Simulation summary

Within LDA (VWN), a sheet of Sb2SeTe2 is found to have an effective mass of electrons of 0.09 m_0.
Within RPBE, YGaAl2N4 (P-42m) is found to have an effective mass of electrons of 0.24 m_0.
bulk Janus 3R-MoSSe (+2% biaxial strain in (0001), no Poisson relaxation) was studied in DFT (PBE) (remark: doubtful), where its effective mass of electrons equals 0.71 m_0.
Ge3Si3N8 (C2) was studied in PBEsol+D3(BJ), where its effective mass of electrons equals 0.39 m_0.
Within DFT (PBEsol), InAlPAs (R3m) (-1.5% (0001) biaxial strain) (remark: doubtful) is found to have an effective mass of electrons of 0.31 m_0.
Ge4SSe3 (Pm) (+1% (001) biaxial strain) was studied in rev-vdW-DF2, where its effective mass of electrons equals 0.25 m_0.
YAlO3 (I4/mcm) was studied in DFT (PBE), where its effective mass of electrons equals 0.65 m_0.
Within DFT (PBEsol), AgBi2S3Br (P21/m) (-1.2% uniaxial strain along [100]) is found to have an effective mass of electrons of 0.32 m_0.